DFT results

1. Al₂BiS₄ [#126], (101)-oriented surface, top layer half a layer of S, then half a layer of Al, half a layer of S, S, Al, S and Bi: r2SCAN energy of occupied surface states above the valence band maximum 0.19 eV, offset of the empty surface band minimum below the bulk CBM 0.32 eV, half the trace of the surface stress tensor (tensile positive) -0.1 N/m
2. wurtzite ZnO, vacancy-Cu pair (VO–CuZn): HSE06 (remark: shallow levels aren't counted) q_max (most positive stable charge) 2 e, lowest stable charge state q_min -1 e
3. InBiS [#12], (100)-oriented surface, top layer S, then Bi, from the bulk band edges: HSE06 CBM depth below vacuum 3.99 eV
4. GdRh2 [Fd-3m], (111) surface, ending in half a plane of Gd over Rh: r2SCAN electron work function 3.53 eV
5. HfZrO4 [Pc], F on O's site next to interstitial O, an ordered alloy: r2SCAN (remark: the host may rearrange around F_O–O_i(+1)) association energy (F_O¹⁺ + Oᵢ⁰ -> (F_O-Oᵢ)¹⁺, positive means attraction) 0.13 eV
6. β-Ga2Se3 [Cc], As on Se's site, site 4a at 0.16 0.08 0.38: r²SCAN with HSE06 band edges (remark: further charges may be stable) full width at half maximum of the emission band at 300 K for electron capture at charge 0 0.39 eV
7. YSr₂SbO₆ [#14], Y antisite on the Sr site (YSr), in the growth that favours it most: r²SCAN with HSE06 band edges E_f(q = +1, EF = E_VBM) -2.45 eV, E_f(q = -1, EF = E_VBM) 6.98 eV
8. MoW₂Se₂S₄ [#187], Sm substituting for W (SmW): r²SCAN+rVV10 with HSE06 band edges (remark: further charges may be stable; 4f levels left out) charge-state transition level (0/1−) referenced to the VBM 0.28 eV, charge-state transition level (0/1−) under the CBM 1.20 eV
9. α-Ga₄GeO₈, Cr substituting for Ga (CrGa), site 4i at 0.24 0 0.64: r²SCAN with HSE06 band edges (remark: further charges may be stable) full width at half maximum of the emission band at 300 K for electron capture at charge +1 0.64 eV
10. wurtzite GaN [P63mc], Al on Ga's site next to a vacancy of N: HSE06 association energy (Fermi energy at the valence band edge, positive means attraction) -0.15 eV, association energy (Fermi energy at mid-gap, positive means attraction) -0.34 eV, association energy (Fermi energy at the conduction band edge, positive means attraction) -0.43 eV, association energy (neutral pair from neutral constituents, positive means attraction) -0.43 eV
11. Al₂CoFe [#139], (101)-oriented surface, top layer half a layer of Fe, then Al: r2SCAN m_loc of the uppermost Fe sites 2.95 Bohr magnetons
12. FeCuCa₂O₃S [#129], neutral Cu vacancy (VCu), Cu-rich: r2SCAN defect formation energy 0.15 eV
13. NbLi₄KO₅ [#2], Nb antisite on the Li site (NbLi), site 2i at 0.39 0.66 0.11: HSE06 charge-state transition level (1+/0) referenced to the VBM 4.01 eV, charge-state transition level (1+/0) under the CBM 1.59 eV, charge-state transition level (0/1−) referenced to the VBM 4.67 eV, charge-state transition level (0/1−) under the CBM 0.93 eV, charge-state transition level (1−/2−) referenced to the VBM 5.19 eV, charge-state transition level (1−/2−) under the CBM 0.41 eV
14. MgCa₃Sr₄ [#123], (001)-oriented surface, top layer Sr, then Mg: r2SCAN electron work function 2.79 eV
15. wurtzite AlN [#186], O-C pair (ON–CN): PBE0 association energy (C_N¹⁺ + O_N¹⁺ -> (C_N-O_N)²⁺, positive means attraction) -0.40 eV, association energy (C_N⁰ + O_N¹⁺ -> (C_N-O_N)¹⁺, positive means attraction) 0.09 eV, association energy (C_N¹⁻ + O_N¹⁺ -> (C_N-O_N)⁰, positive means attraction) 0.64 eV, association energy (C_N¹⁻ + O_N¹⁻ -> (C_N-O_N)²⁻, positive means attraction) -0.21 eV
16. Nb₅Si₃ [#140], (001)-oriented surface, top layer half a layer of Si, then 2 Nb: r2SCAN half the trace of the surface stress tensor (tensile positive) 0.1 N/m